DFT (PBEsol) predicts that CdZnSeTe [R3m] (+1.5% uniaxial strain along [1-100]) has a mean strain normal to the load axis of -0.470 %.

revTPSS gives LaYLu2O6 [Pm] (-2% uniaxial strain along [100]) an energy difference ΔE with respect to the unstrained lattice of 7.056 meV atom⁻¹ and a uniaxial stress σ (positive in tension) of -2.425 GPa.

PBE0@PBE gives SrAl2ZrO6 [Imm2] (at 1.5 GPa) a theoretical band gap of 6.2 eV.

PW91 gives Li2NiZrO4 [C2/m] (-0.8% uniaxial strain along [010]) (remark: doubtful) a conduction-band effective mass of 2.30 m₀.